{"formula": "chlorine interstitial in low-density a-InGaZnO4 with a density of 5.24 g cm⁻³", "case": "avg. over sites", "xc": "r²SCAN", "remark": "a learned potential made the glass; not checked against measurements; a lower hop is often missed; one hop doesn't show how mobile it is", "lowest single-hop migration barrier of Cl, charge -1 [eV]": 0.64}
{"formula": "interstitial F in amorphous In-Zn oxide (In:Zn = 2:1)", "case": "mean over sites", "xc": "DD-PBE0", "remark": "a learned potential made the glass; not checked against measurements; a lower hop is often missed; one hop doesn't show how mobile it is", "lowest single-hop migration barrier of F, charge -1 [eV]": 0.99}
{"formula": "F on O's site in amorphous In-Zn oxide (In:Zn = 1:2)", "case": "mean over 3 sites with 2 In + 1 Zn around the defect's anion", "xc": "HSE", "remark": "a learned potential made the glass; not checked against measurements; a lower hop is often missed; one hop doesn't show how mobile it is", "lowest single-hop migration barrier of F, charge +1 [eV]": 1.43}
{"formula": "chlorine substituting for oxygen in amorphous indium zinc oxide with In:Zn = 5:1", "case": "avg. over sites", "xc": "HSE", "remark": "a learned potential made the glass; not checked against measurements; a lower hop is often missed; one hop doesn't show how mobile it is", "lowest single-hop migration barrier of Cl, charge +1 [eV]": 1.97}